{"compound": "tetragonal AlGa4Ir", "space_group": "I4/mcm", "method": "HSE", "lowest ω_opt(Γ) (< 0 if imaginary) [cm^-1]": 70.72}
{"compound": "tetragonal Bi2Ca2Sr2Se", "space_group": "I4/mmm", "method": "PET-OMAD-S (machine-learned potential)", "lowest ω_opt(Γ) (< 0 if imaginary) [cm^-1]": 33.34}
{"compound": "Ta5Co4Mo", "space_group": "P4/mmm", "method": "EAM (force field)", "lowest ω_opt(Γ) (< 0 if imaginary) [cm^-1]": 51.80}
{"compound": "tetragonal TlScAg2S4", "space_group": "I-4", "method": "PET-OMat-S (machine-learned potential)", "lowest ω_opt(Γ) (< 0 if imaginary) [cm^-1]": 26.97}
{"compound": "triclinic C18H10F2N2O4", "space_group": "P-1", "system": "at p = 3 GPa", "method": "r2SCAN+D3(BJ)", "lowest ω_opt(Γ) (< 0 if imaginary) [cm^-1]": 74.44}
{"compound": "cubic Laves phase Co2Zr", "method": "LDA", "lowest ω_opt(Γ) (< 0 if imaginary) [cm^-1]": 102.8}
{"compound": "orthorhombic Al2Cr3B2", "space_group": "Cmmm", "method": "PET-OMat-S (machine-learned potential)", "remark": "not the ground state", "lowest ω_opt(Γ) (< 0 if imaginary) [cm^-1]": 155.2}
{"compound": "monoclinic C4Te6", "space_group": "P21/c", "method": "rVV10", "lowest ω_opt(Γ) (< 0 if imaginary) [cm^-1]": 27.32}
{"compound": "CoPt", "space_group": "Amm2", "method": "PET-OMat-S (machine-learned potential)", "lowest ω_opt(Γ) (< 0 if imaginary) [cm^-1]": 93.81}
{"compound": "tetragonal Pt2FeMn3", "space_group": "P4/mmm", "method": "MACE-MPA-0 (machine-learned potential)", "lowest ω_opt(Γ) (< 0 if imaginary) [cm^-1]": 73.04}
{"compound": "monoclinic InIrCa2O6", "space_group": "C2/m", "method": "MACE-MPA-0 (machine-learned potential)", "lowest ω_opt(Γ) (< 0 if imaginary) [cm^-1]": 66.57}
{"compound": "rhombohedral lithium aluminum disulfide (LiAlS2)", "space_group": "R3m", "method": "GGA-PBEsol", "lowest ω_opt(Γ) (< 0 if imaginary) [cm^-1]": 139.4, "relative permittivity εr (electronic contribution, averaged over directions)": 5.321, "photon energy at which the absorption coefficient reaches 10 μm⁻¹ [eV]": 4.261, "reflectance R at λ = 589 nm [%]": 19.74, "real part of the complex refractive index at 589 nm": 2.599, "extinction coefficient at 589 nm": 0.000}
{"compound": "tetragonal NiCoCaSi2", "space_group": "I-4m2", "method": "GGA-PBEsol", "lowest ω_opt(Γ) (< 0 if imaginary) [cm^-1]": 195.3}
{"compound": "orthorhombic V5Hf", "space_group": "Cmmm", "method": "GGA-PBEsol", "lowest ω_opt(Γ) (< 0 if imaginary) [cm^-1]": 47.99}
{"compound": "triclinic H3Se2", "space_group": "P1", "method": "r2SCAN+D3(BJ)", "lowest ω_opt(Γ) (< 0 if imaginary) [cm^-1]": 48.98}
{"compound": "tetragonal NiCo2Fe9", "space_group": "P4/mmm", "method": "GGA-PBEsol", "lowest ω_opt(Γ) (< 0 if imaginary) [cm^-1]": 153.5}
{"compound": "CuMo8", "space_group": "I4/mmm", "method": "PET-OMat-S (machine-learned potential)", "lowest ω_opt(Γ) (< 0 if imaginary) [cm^-1]": 87.10}
{"compound": "tetragonal Ca3AsBrCl2", "space_group": "P4/mmm", "method": "PET-MAD-S 1.6+D3(BJ) (machine-learned potential)", "lowest ω_opt(Γ) (< 0 if imaginary) [cm^-1]": 36.32}
{"compound": "trigonal Sn4Co6Pd", "space_group": "P3m1", "method": "PET-OMat-S (machine-learned potential)", "lowest ω_opt(Γ) (< 0 if imaginary) [cm^-1]": 52.28}
{"compound": "monoclinic GeSn2S4Se2", "space_group": "C2/m", "method": "PET-MAD-S 1.6+D3(BJ) (machine-learned potential)", "lowest ω_opt(Γ) (< 0 if imaginary) [cm^-1]": 57.87}
{"compound": "tetragonal Ag4HfSc5", "space_group": "P4/mmm", "method": "GGA-PBEsol", "lowest ω_opt(Γ) (< 0 if imaginary) [cm^-1]": 46.65}
{"compound": "CaLa2RhO6", "space_group": "R-3", "method": "GGA-PBEsol", "lowest ω_opt(Γ) (< 0 if imaginary) [cm^-1]": 100.6}
{"compound": "RbLiRhF6", "space_group": "P312", "method": "r²SCAN", "lowest ω_opt(Γ) (< 0 if imaginary) [cm^-1]": -363.8}
{"compound": "Cu2SrSnSe4", "space_group": "I-42m", "method": "PET-MAD-S 1.6 (machine-learned potential)", "lowest ω_opt(Γ) (< 0 if imaginary) [cm^-1]": 21.92}
{"compound": "MnNi5", "space_group": "P-62m", "method": "GGA-PBEsol", "lowest ω_opt(Γ) (< 0 if imaginary) [cm^-1]": 153.0}
{"compound": "Ti3Co2Si3", "space_group": "Cmcm", "method": "PET-OMat-S (machine-learned potential)", "lowest ω_opt(Γ) (< 0 if imaginary) [cm^-1]": 88.18}
{"compound": "triclinic BiAuS", "space_group": "P1", "method": "PET-OMat-S (machine-learned potential)", "lowest ω_opt(Γ) (< 0 if imaginary) [cm^-1]": 23.10}
{"compound": "trigonal CaB2O3F2", "space_group": "P31m", "method": "SevenNet-0 (machine-learned potential)", "lowest ω_opt(Γ) (< 0 if imaginary) [cm^-1]": 112.9}
{"compound": "tetragonal Al4MgRh5", "space_group": "P4/mmm", "method": "PET-OMat-S (machine-learned potential)", "lowest ω_opt(Γ) (< 0 if imaginary) [cm^-1]": 73.52}
{"compound": "Yb4SiSe3", "space_group": "I4/mmm", "method": "PET-OMat-S (machine-learned potential)", "lowest ω_opt(Γ) (< 0 if imaginary) [cm^-1]": 60.75}
{"compound": "rhombohedral Ga4AlNSb4", "space_group": "R3m", "method": "PET-OMAD-S (machine-learned potential)", "lowest ω_opt(Γ) (< 0 if imaginary) [cm^-1]": -124.6}
{"compound": "cubic RuTlAgF6", "space_group": "F-43m", "method": "SevenNet-l3i5 (machine-learned potential)", "lowest ω_opt(Γ) (< 0 if imaginary) [cm^-1]": -111.5}